diamond cubic Si (space group Fd-3m), (001) face, d_slab = 14.9 Å, hydrogen termination; PBEsol; film thickness t between the outermost non-hydrogen atom centers 13.52 Å; minimum pair distance r_min (H atoms omitted) 2.338 Å
zinc-blende Si0.5Ge0.5, (110) face, d_slab = 4.0 Å, hydrogen termination; PBE; film thickness t between the outermost non-hydrogen atom centers 1.919 Å; minimum pair distance r_min (H atoms omitted) 2.397 Å